- Mg2Co3O8 (P63mc, #186): r2SCAN+U vibrational free energy (50 K) 83 meV/atom, vibrational free energy (100 K) 82 meV/atom, vibrational free energy (200 K) 78 meV/atom, vibrational free energy (298 K) 68 meV/atom, vibrational free energy (600 K) 3 meV/atom, vibrational free energy (1000 K) -136 meV/atom
- C7H5KOS (C2/c): r2SCAN+rVV10 vibrational free energy (50 K) 185 meV/atom, vibrational free energy (100 K) 183 meV/atom, vibrational free energy (200 K) 176 meV/atom, vibrational free energy (298 K) 164 meV/atom, vibrational free energy (600 K) 106 meV/atom, vibrational free energy (1000 K) -9 meV/atom
- HfZr3O8 (P1, #1): r²SCAN vibrational free energy (50 K) 69 meV/atom, vibrational free energy (100 K) 68 meV/atom, vibrational free energy (200 K) 61 meV/atom, vibrational free energy (298 K) 46 meV/atom, vibrational free energy (600 K) -34 meV/atom, vibrational free energy (1000 K) -195 meV/atom
- Np2Se5 (P42/nmc, #137): r²SCAN vibrational free energy (50 K) 20 meV/atom, vibrational free energy (100 K) 14 meV/atom, vibrational free energy (200 K) -12 meV/atom, vibrational free energy (298 K) -50 meV/atom, vibrational free energy (600 K) -212 meV/atom, vibrational free energy (1000 K) -485 meV/atom
- indium antimonide: r2SCAN+rVV10 vibrational free energy (50 K) 20 meV/atom, vibrational free energy (100 K) 13 meV/atom, vibrational free energy (200 K) -15 meV/atom, vibrational free energy (298 K) -55 meV/atom, vibrational free energy (600 K) -222 meV/atom, vibrational free energy (1000 K) -503 meV/atom
- CsIO3 (Pmn21): r²SCAN vibrational free energy (50 K) 50 meV/atom, vibrational free energy (100 K) 45 meV/atom, vibrational free energy (200 K) 24 meV/atom, vibrational free energy (298 K) -6 meV/atom, vibrational free energy (600 K) -135 meV/atom, vibrational free energy (1000 K) -362 meV/atom
- RbAuO2 (Cmcm, #63): r²SCAN vibrational free energy (50 K) 50 meV/atom, vibrational free energy (100 K) 45 meV/atom, vibrational free energy (200 K) 26 meV/atom, vibrational free energy (298 K) -2 meV/atom, vibrational free energy (600 K) -124 meV/atom, vibrational free energy (1000 K) -344 meV/atom
- filled skutterudite LaFe4P12: r²SCAN vibrational free energy (50 K) 56 meV/atom, vibrational free energy (100 K) 55 meV/atom, vibrational free energy (200 K) 47 meV/atom, vibrational free energy (298 K) 31 meV/atom, vibrational free energy (600 K) -57 meV/atom, vibrational free energy (1000 K) -231 meV/atom
- RhPTe (P213): r²SCAN vibrational free energy (50 K) 41 meV/atom, vibrational free energy (100 K) 39 meV/atom, vibrational free energy (200 K) 26 meV/atom, vibrational free energy (298 K) 3 meV/atom, vibrational free energy (600 K) -109 meV/atom, vibrational free energy (1000 K) -317 meV/atom
- CuC10N4H4S4Cl2 (P-1, #2): r2SCAN+rVV10 vibrational free energy (50 K) 146 meV/atom, vibrational free energy (100 K) 144 meV/atom, vibrational free energy (200 K) 136 meV/atom, vibrational free energy (298 K) 123 meV/atom, vibrational free energy (600 K) 58 meV/atom, vibrational free energy (1000 K) -72 meV/atom
- rhombohedral chromium(III) selenide (R-3, #148): r²SCAN vibrational free energy (50 K) 33 meV/atom, vibrational free energy (100 K) 29 meV/atom, vibrational free energy (200 K) 12 meV/atom, vibrational free energy (298 K) -16 meV/atom, vibrational free energy (600 K) -144 meV/atom, vibrational free energy (1000 K) -373 meV/atom
- CeSe2S (P21/m): r2SCAN+rVV10 vibrational free energy (50 K) 27 meV/atom, vibrational free energy (100 K) 22 meV/atom, vibrational free energy (200 K) -2 meV/atom, vibrational free energy (298 K) -36 meV/atom, vibrational free energy (600 K) -184 meV/atom, vibrational free energy (1000 K) -439 meV/atom